First-principles data

A Ga atom (bonded to 4 O at 1.79 to 1.86 Å) in a-InGaZnO4 (cooling rate 270 K/ps) (defect-free, quenched sample 1) was studied in r²SCAN with semicore states (remark: such values missed their lab check; a learned potential made the glass), where its C_Q (e²qQ/h) of ⁷¹Ga equals 19.7 MHz.